(110) ScPtNiSn surface in F-43m, 4.5 Å film by SOGGA => electronic DOS in a window of about ±0.2 eV centered on the Fermi energy 0.745 states/eV per atom
Sc4Ir7Ge6 in Im-3m, Si_Ge defect, 1 in 12 by PET-OMAD-S (machine-learned potential) => substitutional energy -0.67 eV
(11-20) KLuO2 surface in P63/mmc, 8.4 Å film by r2SCAN => VBM depth below vacuum 3.15 eV
BaPdAgZn in R3m by MACE-MPA-0 (machine-learned potential) => bulk modulus 40 GPa
Mg2Cd4S3Se3 in P3m1, neutral v_Se defect (next to 3 Cd and 1 Mg), 48-atom cell by r2SCAN => average nearest-neighbor outward relaxation at the defect site -0.283 angstrom, largest displacement of a host atom 0.503 angstrom
W2Ru5Co in Amm2, Mo substituting for W (site 1 of 2), 1 in 8 by r2SCAN => substitutional energy 0.01 eV
TiNi2Te3 in P21/m by rev-vdW-DF2 => volume 22.2 Å3/atom
TlMnVBr6 in P312, neutral vanadium self-interstitial, 27-atom cell by r2SCAN => largest displacement of a host atom 1.483 angstrom
fergusonite LaNbO4, K_La defect, 1 in 4 by r2SCAN => unit-cell parameter a 7.332 angstrom, b lattice parameter 11.59 angstrom, lattice parameter c 5.172 angstrom, average of the 8 shortest interatomic distances from the doping site 2.692 angstrom, relative change in volume per atom 1.519 %
Ti2TaRu4Al in R3m by r2SCAN => unit-cell parameter a 4.342 angstrom, lattice parameter c 21.32 angstrom
LaRhGa4SiGe in P4mm by HSE06 => calculated band gap Eg 0.00 eV
Cd4Hg4TeS7 in P1 by PBEsol => ΔEf -0.36 eV/atom